## Rb3Fe(PO4)2 [C2/m]
r2SCAN+U results
maximum integrated spin magnetization within an atomic sphere: 4.10 μ_B

## Rb2CoO3 [Cmce]
r2SCAN+U results
maximum integrated spin magnetization within an atomic sphere: 2.85 μ_B
stabilization energy of the best altermagnetic state over the best competing magnetic state: -0.7 meV per magnetic atom

## orthorhombic AsCaCo2N [Cmcm]
r2SCAN results
maximum integrated spin magnetization within an atomic sphere: 1.25 μ_B
stabilization energy of the best altermagnetic state over the best competing magnetic state: -31 meV per magnetic atom

## tetragonal Gd2O7Si2 [P4_12_12]
r2SCAN results
maximum integrated spin magnetization within an atomic sphere: 6.84 μ_B
splitting between spin-up and spin-down bands averaged over the top 1 eV of filled states: 0.012 eV
mean spin-splitting energy over the first 1 eV of the unoccupied bands: 0.003 eV
stabilization energy of the best altermagnetic state over the best competing magnetic state: 0.4 meV per magnetic atom

## orthorhombic AsRhV [Pnma]
r2SCAN results
maximum integrated spin magnetization within an atomic sphere: 1.98 μ_B
stabilization energy of the best altermagnetic state over the best competing magnetic state: -74 meV per magnetic atom

## orthorhombic Ga4MnNiSc2 [Amm2]
r2SCAN results
maximum integrated spin magnetization within an atomic sphere: 3.38 μ_B

## orthorhombic B3CrFe [Cmcm]
r2SCAN results
maximum integrated spin magnetization within an atomic sphere: 1.70 μ_B

## orthorhombic Ge4MnO12Y2 [Cmme]
r2SCAN+U results
maximum integrated spin magnetization within an atomic sphere: 4.23 μ_B
splitting between spin-up and spin-down bands averaged over the top 1 eV of filled states: 0.009 eV
mean spin-splitting energy over the first 1 eV of the unoccupied bands: 0.020 eV
stabilization energy of the best altermagnetic state over the best competing magnetic state: -0.1 meV per magnetic atom

## tetragonal CaMg6O8V [P4/mmm]
r2SCAN+U results
maximum integrated spin magnetization within an atomic sphere: 2.22 μ_B

## cubic CuFeGaTi [F-43m]
r2SCAN results
maximum integrated spin magnetization within an atomic sphere: 2.01 μ_B

## tetragonal C2FeLa [P4_1]
r2SCAN results
maximum integrated spin magnetization within an atomic sphere: 1.73 μ_B
splitting between spin-up and spin-down bands averaged over the top 1 eV of filled states: 0.181 eV
mean spin-splitting energy over the first 1 eV of the unoccupied bands: 0.22 eV
stabilization energy of the best altermagnetic state over the best competing magnetic state: 6.1 meV per magnetic atom

## NiGeTeO6 [P-31c]
r2SCAN+U results
maximum integrated spin magnetization within an atomic sphere: 1.76 μ_B
splitting between spin-up and spin-down bands averaged over the top 1 eV of filled states: 0.007 eV
mean spin-splitting energy over the first 1 eV of the unoccupied bands: 0.011 eV
stabilization energy of the best altermagnetic state over the best competing magnetic state: 1.8 meV per magnetic atom

## orthorhombic Cr3Mn5Ti4 [Amm2]
r2SCAN results
maximum integrated spin magnetization within an atomic sphere: 2.59 μ_B

## monoclinic CuO4PTl [C2/c]
r2SCAN+U results
maximum integrated spin magnetization within an atomic sphere: 0.70 μ_B
stabilization energy of the best altermagnetic state over the best competing magnetic state: 0.0 meV per magnetic atom

## La2PdScO6 [C2/m]
r2SCAN results
maximum integrated spin magnetization within an atomic sphere: 0.53 μ_B

## orthorhombic BaF5Ni [Immm]
r2SCAN+U results
maximum integrated spin magnetization within an atomic sphere: 0.91 μ_B